Calculated properties

compound & space group & system & method & remark & result \\
\hline
InGeI2Br & Cm & - & PET-MAD-S 1.6 (machine-learned potential) & without LO-TO splitting & highest Γ-point phonon frequency 187 cm^-1 \\
Mg2Cd3S3Te2 & R3m & +0.8% [11-20] uniaxial strain & PET-OMat-S+D3(BJ) (machine-learned potential) & without LO-TO splitting & highest Γ-point phonon frequency 370 cm^-1 \\
Zr2PtAl3 & Cmmm & - & TM & - & formation energy -0.65 eV/atom \\
TaPO5 & P4/nmm & on the lattice of TaSbO5 & HSE06 & - & calculated lowest direct band-gap energy E_dir 4.416 eV \\
Ta3AlC2 MAX phase & - & +1.5% [0001] uniaxial strain & r2SCAN & without LO-TO splitting & highest Γ-point phonon frequency 690 cm^-1 \\
WV2 & Fd-3m & - & MGGAC & - & DOS near E_F (about ±0.2 eV) 0.499 states/eV per atom \\
MgTe & Cm & - & EV93 & - & average ε_∞ 5.074; long-wavelength refractive index n_∞ averaged over polarisation directions 2.253 \\
MoPt3Al2 & P4/mmm & on the lattice of MoRh3Al2 & HSE06 & - & lowest optical phonon frequency at Γ (imaginary shown as negative) 75.80 cm^-1 \\